Computed values

Task: estimate the HSE06 result for monoclinic Ni4PdFe [C2/m, no. 12].
Answer: calculated band gap 0.00 eV

Task: estimate the mTASK result for N substituting for O (6-fold site) in Ca4O3F2 [C2/m] (1 in 9).
Answer: total magnetization of the cell 1 μ_B and maximum atom-resolved spin moment 0.608 μ_B

Task: estimate the optPBE-vdW result for Ca at the Cd position in chalcopyrite CdGeP2 [I-42d, no. 122] (1 in every 8 substituted).
Answer: substitution energy -1.24 eV

Q: What does rev-vdW-DF2 give for trigonal Al3Ga5Se4S4 [P3m1, no. 156]?
A: The calculated largest eigenvalue gap in the neighborhood of the Fermi level is 0.961 eV and the calculated HOMO-LUMO energy gap ΔE_HL is 0.961 eV.